{"compound": "cubic perovskite CsMgCl3", "space_group": "Pm-3m", "system": "at 4 GPa", "method": "r²SCAN", "remark": "without LO-TO splitting", "highest-frequency Γ mode without LO–TO splitting [cm-1]": 304}
{"compound": "orthorhombic lanthanum gallate", "system": "+3% shear strain between [001] and [010]", "method": "PET-MAD-S 1.6 (machine-learned potential)", "remark": "without LO-TO splitting", "highest-frequency Γ mode without LO–TO splitting [cm-1]": 695}
{"compound": "MgCu2GeTe4", "space_group": "I-42m", "system": "+1.5% biaxial strain in the (001) plane", "method": "GGA-PBEsol", "remark": "without LO-TO splitting", "highest-frequency Γ mode without LO–TO splitting [cm-1]": 248}
{"compound": "Mg₃BN₃ (magnesium boron nitride)", "space_group": "P6₃/m, hexagonal", "system": "at 12 GPa", "method": "r²SCAN", "remark": "without LO-TO splitting", "highest-frequency Γ mode without LO–TO splitting [cm-1]": 1065}
{"compound": "SrMgPdGe₂", "space_group": "I4̄m2, tetragonal", "system": "+1.5% shear strain between [100] and [001]", "method": "GGA-PBEsol", "remark": "without LO-TO splitting", "highest-frequency Γ mode without LO–TO splitting [cm-1]": 282}
{"compound": "Heusler MnCo₂Sn", "system": "-1.5% uniaxial strain along [110]", "method": "r²SCAN", "remark": "without LO-TO splitting", "highest-frequency Γ mode without LO–TO splitting [cm-1]": 259}
{"compound": "stannite Cu2MnSnSe4", "space_group": "I-42m", "system": "+2% biaxial strain in the (001) plane, other dimensions held", "method": "r²SCAN", "remark": "without LO-TO splitting", "highest-frequency Γ mode without LO–TO splitting [cm-1]": 211}
{"compound": "SrAlF₆", "space_group": "Fm3̄m, cubic", "system": "+1.2% biaxial strain in the (001) plane", "method": "r²SCAN", "remark": "without LO-TO splitting", "highest-frequency Γ mode without LO–TO splitting [cm-1]": 601}